Simulation summary

Compound; Space group; Theory; Remark; Energy of mixing from MgGeO3 and MgSnO3 in the Cm structure [meV/atom]
Ge1 Mg2 O6 Sn1; Cm, No. 8; MACE-MPA-0 (machine-learned potential); doubtful: the cell and its end members may not have kept one structure; -19.29